DFT results

[PBE] NiHI [P63/mmc, #194]: electronic density of states near the Fermi level (within about 0.2 eV) = 0.475 states/eV per atom
[PBE] Na3Sc3Ag6As4P2 [P321, #150], Va_P^{×}, 36-atom host supercell, chemical potentials taken from the elemental phases: formation energy E_f = 2.61 eV
[PW91] β-MnO2 [P42/mnm], (100) surface, 4.5 Å film (remark: not the ground state): electron affinity χ = 6.50 eV [experimental value: MnO2 (β, P42/mnm): electron affinity = 5.29 eV (pyrolytic, n-type, high vacuum after heat treatment)]
[PBEsol] Co3NiGe2 [Pm, #6]: electronic density of states near the Fermi level (within about 0.4 eV) = 0.941 states/eV per atom, spin polarisation near the Fermi level = -24.36 %, highest spin moment of any atom = 0.655 μB